At the vdW-DF2 level, Ni(100) with adsorbed BCl3 and no other surface species or termination layer (coverage 1.04 × 10¹⁴ cm⁻², molecular state) (remark: at best metastable, as a reacted form is lower in r2SCAN+rVV10) shows a shortest B(adsorbate)-Ni(surface) bond length of 2.16 angstrom.